{"compound": "TiNbSi4 (001) surface", "space_group": "C2/m, No. 12", "system": "slab thickness = 7.2 Å", "method": "r²SCAN", "density of states within about 0.2 eV of the Fermi level [states/eV per atom]": 0.447}
{"compound": "CsKSeF6", "space_group": "P312, No. 149", "system": "neutral interstitial H atom, vs. pure elements, 27 atoms/cell", "method": "r²SCAN", "remark": "doubtful", "formation energy [eV]": 2.26}
{"compound": "Al2GeSe (110) surface", "space_group": "I-42d, No. 122", "system": "slab thickness = 4.1 Å", "method": "LDA", "calculated smallest direct gap [eV]": 1.469}
{"compound": "HfZr2Se2Te4", "space_group": "Cm, No. 8", "method": "r2SCAN+D3(BJ)", "density of states within about 0.4 eV of the Fermi level [states/eV per atom]": 0.203}
{"compound": "K2SrCd2O4", "space_group": "C2/m, No. 12", "system": "neutral O self-interstitial, vs. pure elements, 27 atoms/cell", "method": "optB88-vdW", "formation energy [eV]": 0.01}
{"compound": "Y2MnNi4P3", "space_group": "P-4m2, No. 115", "system": "neutral vacancy on the Ni sublattice (site 2 of 3), supercell of 40 atoms", "method": "PBEsol+DMFT", "largest lasting moment of a d shell in the paramagnet [μB]": 3.505, "largest instantaneous moment of a d shell [μB]": 3.659}
{"compound": "UPtIn", "space_group": "P-62m", "system": "(10-10) surface, 18.9 Å film", "method": "GGA-PBEsol", "calculated band gap [eV]": 0.00}
{"compound": "CrWTiHf2N5", "space_group": "Imm2, No. 44", "method": "PBEsol+DMFT", "largest lasting moment of a d shell in the paramagnet [μB]": 2.121, "largest instantaneous moment of a d shell [μB]": 2.648}
{"compound": "Au12Ag3Cu", "space_group": "P4/mmm", "system": "neutral Ag interstitial, 32-atom cell, from the pure elements", "method": "BEEF-vdW", "remark": "doubtful: it includes the strain energy of another functional's geometry", "formation energy [eV]": 4.45}
{"compound": "TiRuSi (010) surface", "space_group": "Pnma, No. 62", "system": "slab thickness = 5.9 Å", "method": "r²SCAN", "density of states within about 0.2 eV of the Fermi level [states/eV per atom]": 0.682}
{"compound": "ZrB2", "space_group": "P-3m1, No. 164", "system": "Mo replacing Zr, site fraction 1/18", "method": "HSE", "remark": "doubtful: it includes the strain energy of another functional's geometry", "substitution energy [eV]": 2.73}
{"compound": "AgNi2AsO6", "space_group": "R3, No. 146", "system": "neutral As self-interstitial, supercell of 40 atoms", "method": "HSE", "remark": "doubtful: a label or description may not fit the structure that was computed", "calculated widest gap near the Fermi level [eV]": 1.841, "calculated gap between filled and empty levels [eV]": 1.841}
{"compound": "Ti3VO6", "space_group": "Pm, No. 6", "system": "neutral vacancy on the Ti sublattice (site 2 of 3), vs. pure elements, 30 atoms/cell", "method": "r²SCAN", "remark": "doubtful: it includes the strain energy of another functional's geometry", "formation energy [eV]": 1.51}
{"compound": "CaHg2", "space_group": "P6/mmm, No. 191", "system": "neutral Hg-on-Ca antisite, supercell of 36 atoms", "method": "HSE", "density of states within about 0.4 eV of the Fermi level [states/eV per atom]": 0.399}
{"compound": "CdZn5Se3Te3", "space_group": "Cm", "system": "Au substituting for Zn (site 3 of 5), 1 in 15", "method": "AM05", "remark": "doubtful: it includes the strain energy of another functional's geometry", "substitution energy [eV]": 1.81}
{"compound": "MgInAl", "space_group": "P4/nmm", "system": "(100) surface, 10.8 Å film", "method": "GGA-PBEsol", "surface energy [J/m2]": 0.70}
{"compound": "SrRhO4", "space_group": "C2/c, No. 15", "method": "r²SCAN", "mean distance from Rh to its 6 nearest neighbours [Å]": 1.928}
{"compound": "ZrFe4P2", "space_group": "P42/mnm, No. 136", "system": "neutral Fe-on-Zr antisite, supercell of 28 atoms", "method": "PBEsol+DMFT", "largest lasting moment of a d shell in the paramagnet [μB]": 2.622, "largest instantaneous moment of a d shell [μB]": 2.790}
{"compound": "Pb2FeTaO6", "space_group": "I4/m, No. 87", "method": "rMS-RPBEl", "remark": "not the ground state; doubtful", "hole mass (harmonic mean over directions) [m_e]": 0.712}
{"compound": "LiGaMn2O6", "space_group": "R3", "system": "neutral O vacancy (site 1 of 2), 40-atom cell", "method": "r²SCAN", "mean outward shift of the defect site's first shell of neighbours [Å]": 0.115, "largest shift of a host atom [Å]": 0.216}
{"compound": "Mo3Zn", "space_group": "Pm-3n, No. 223", "system": "neutral interstitial H atom, supercell of 32 atoms", "method": "r²SCAN", "largest shift of a host atom [Å]": 0.058}
{"compound": "Li4Pt3Si", "space_group": "R32", "system": "Bi substituting for Si, 1 in 4", "method": "LAK", "density of states within about 0.4 eV of the Fermi level [states/eV per atom]": 0.250}
{"compound": "NbRu3Si2", "space_group": "P4/mmm", "system": "neutral Ru vacancy (14-fold site), 24-atom cell, from the pure elements", "method": "HSE", "remark": "doubtful: it includes the strain energy of another functional's geometry", "formation energy [eV]": 2.34}
{"compound": "Ir6Rh6TiAl3", "space_group": "Fmm2", "method": "HSE", "calculated band gap [eV]": 0.00}